## OsW₇S₁₆ [Cm]
HSE06+D3 results
magnetic moment: 0.08 μB/atom

## Ti₂NbC [C2/m]
r2SCAN results
formation energy: -0.48 eV/atom

## TlAgTe [Pnma]
r²SCAN+rVV10 results
volumetric mass density: 8.79 g cm⁻³
energy relative to competing phases: -11 meV per atom
crystal binding energy relative to isolated atoms: 2.92 eV/atom

## Ba4HfO6 [R-3c]
HSE06 results
calculated minimum direct band gap: 4.54 eV